DFT results

Fe5Ni7 (Cmmm) / HSE06 / total magnetic moment per atom 1.7 μB/atom
CoFe2Mn3 (Cmm2), (0 1 0) slab, 3.9-Å-thick slab / PBEsol (remark: doubtful) / total magnetic moment per atom 1.2 μB/atom
FeIO6Sr (P312), (11-20) slab, 10.4-Å-thick slab / HSE06 (remark: not the ground state; doubtful: two programs disagree under PBEsol) / total magnetic moment per atom 0.4 μB/atom
Fe2NiGa (I4/mmm), (100) surface, 3.5 Å film / LDA / total magnetic moment per atom 1.4 μB/atom
RbMgCrBr6 (P312) / PBEsol / total magnetic moment per atom 0.3 μB/atom
AgCuMn4Pt2 (C222) / r²SCAN+rVV10 (remark: not the ground state) / total magnetic moment per atom 2.1 μB/atom
NpRu2Si2 (I4/mmm) / PBEsol+SOC / total magnetic moment per atom 0.6 μB/atom
Co4FeNi8 (C2/m), (1 0 0) slab, 11.6-Å-thick slab / HSE06 (remark: doubtful: the cells may be in different spin or electronic states, so their differences needn't come from the stated change) / total magnetic moment per atom 1.3 μB/atom
Fe8Pt (I4/mmm) / r²SCAN / total magnetic moment per atom 2.4 μB/atom
CCo3Sn (R-3m) / r²SCAN / total magnetic moment per atom 0.6 μB/atom
Pd2TiZn3 (P4mm), (1 1 0) slab, 9.0-Å-thick slab / r²SCAN / total magnetic moment per atom 0.1 μB/atom
Fe2MnNi3 (Amm2), (0 1 0) slab, 6.9-Å-thick slab / HSE06 / total magnetic moment per atom 2.1 μB/atom